First-principles data

| Compound | System | Theory | Remark | Result |
|---|---|---|---|---|
| clean MgO(100) surface | surface Mg atom (bonded to 5 O, and to F of the adsorbate; level with the adsorbate-free surface's top heavy atom; one of 2 alike) beside intact adsorbed CF2, coverage 0.71 × 10¹⁴ cm⁻² | r²SCAN+rVV10 | at best metastable, as a reacted form is lower | shortest bond length Mg-O 2.01 Å; longest bond length Mg-O 2.21 Å; bond length Mg-F (to the adsorbate) 2.23 Å |
| Si0.5Ge0.5(100)-(2×1) with one Cl per dimer atom | etch step (*Ge)(*GeCl)(*Si)SiCl + H(g) → (*Ge)(*Si)SiHCl + *GeCl• (H• breaking the Si-Ge dimer bond, from the Si side), 1.22 nm² supercell | r²SCAN+rVV10 | one random arrangement of the alloy | length of the new Si-H bond in the product 1.48 Å |